DFT results

When TiNi2Al (space group Fm-3m) is calculated with DFT-PBEsol, the volume is 12.4 Å^3/atom. We ran PET-OMAD-S (machine-learned potential) on TaWN2 (space group P3m1) (+0.8% equibiaxial strain in (0001)) and found that its elastic strain energy is 1.739 meV per atom and its average in-plane normal stress (+ tensile, − compressive) is 2.827 GPa. When Al2SeS (space group P-6m2) (+0.8% biaxial strain in the (0001) plane) is calculated with GW (G0W0 from PBE), the calculated bandgap is 2.08 eV. We ran DFT-PBEsol on ScCuOTe (space group Pmm2) (+2% equibiaxial strain in (001)) and found that its unit cell dimension a is 3.935 Å, its lattice parameter b is 4.151 Å, its length of lattice vector c is 4.424 Å, its mass per unit volume is 5.793 g/cm^3, its mean nearest-neighbour distance is 2.209 Å and its minimum distance from Te to its nearest neighbors is 2.552 Å. When a sheet of Sn2SeS3 (+1.5% biaxial strain in its plane) is calculated with DFT-PBE, the lowest optical phonon frequency at Γ (imaginary shown as negative) is 65.02 cm-1. We ran DFT (LDA) on SnGeSe4 (space group P-3m1) (remark: doubtful) and found that its electronic density of states near the Fermi level (within about 0.2 eV) is 0.307 states/eV per atom. We ran PBE+U on CsMn2Ta3O10 (space group P4/mmm) and found that its largest atomic spin magnetic moment is 4.680 Bohr magnetons. We ran vdW-DF-C09 on Ga2PSb (space group P3m1) (remark: doubtful) and found that its electronic density of states near the Fermi level (within about 0.2 eV) is 0.049 states/eV per atom. When MgZnO2 (space group P3m1) is calculated with PBE+D3(BJ) (remark: doubtful: it includes the strain energy of another functional's geometry), the relative energy vs. the Amm2 polymorph is 25.21 meV per atom. When Mg4SiGe (space group P4/mmm) is calculated with SevenNet-l3i5 (machine-learned potential), the single-crystal elastic constant C44 is 24.45 GPa, the ν_VRH is 0.311, the aggregate compressional wave velocity VP is 5.937 km/s, the shear sound speed (polycrystalline) is 3.112 km/s and the θD from the mean sound velocity is 371.7 K. We ran vdW-DF2 on SnSeS (space group P3m1) (remark: doubtful: the gap is so narrow that the bands may be inverted) and found that its hole effective mass mh* harmonically averaged over directions is 1.042 m₀. We ran PET-OMat-S (machine-learned potential) on Ta3Ga (space group Cmmm) and found that its E_f is -0.09 eV/atom. When WN2 (space group P63/mmc) is calculated with DFT-PBE, the lowest optical phonon frequency at Γ (imaginary shown as negative) is 120.8 cm-1, the average ε∞ is 14.04 and the n_avg (long-wavelength limit, mean over directions) is 3.747. We ran PBE+D3(BJ) on Mo4Se7Te (space group Pm) (+4.5% equibiaxial strain in (001)) and found that its elastic strain energy is 48.21 meV per atom and its average in-plane normal stress (+ tensile, − compressive) is 8.086 GPa. When YInGa2O6 (space group P-3m1) (-3% biaxial strain in the (0001) plane) is calculated with DFT-PBEsol, the hole effective mass mh* harmonically averaged over directions is 1.937 m₀, the elastic strain energy is 18.46 meV per atom and the average in-plane normal stress (+ tensile, − compressive) is -8.620 GPa. When HfTi3O8 (space group C2/m) is calculated with WC, the hole effective mass mh* harmonically averaged over directions is 2.677 m₀. When B2 TiRh is calculated with DFT-PBE, the electronic density of states near the Fermi level (within about 0.2 eV) is 1.437 states/eV per atom and the average Fermi velocity is 3.383 10⁵ m/s. When In7P2As5 (space group R3m) is calculated with DFT-r2SCAN, the volume is 27.7 Å^3/atom. We ran DFT-PBEsol on ZrTa2 (space group I4/mmm) (+3% [001] uniaxial strain) and found that its volume is 19.3 Å^3/atom. We ran DFT-PBE on SnCdSe2 (space group P4/mmm) (-2.4% uniaxial strain along [001]) and found that its electronic density of states near the Fermi level (within about 0.2 eV) is 0.190 states/eV per atom, its elastic strain energy is 5.135 meV per atom and its uniaxial tensile stress (negative in compression) is -2.793 GPa. We ran DFT-r2SCAN on GaAg (space group Pm-3m) and found that its E_f is 0.13 eV/atom. We ran DFT-PBE on Nb2WVO8 (space group C2/m) (-0.8% equibiaxial strain in (100)) (remark: not the ground state) and found that its maximum first-shell bond length around oxygen is 2.070 Å and its (100) out-of-plane strain is 0.935 %. When B2 WMo (space group Pm-3m) is calculated with DFT-r2SCAN, the E_f is -0.01 eV/atom. When TaVN2 (space group P-6) (+1% equibiaxial strain in (0001)) is calculated with DFT-PBE, the unit cell dimension a is 5.141 Å, the length of lattice vector c is 5.661 Å, the mass per unit volume is 9.993 g/cm^3, the mean nearest-neighbour distance is 2.006 Å, the minimum distance from V to its nearest neighbors is 1.936 Å and the maximum first-shell bond length around vanadium is 2.126 Å.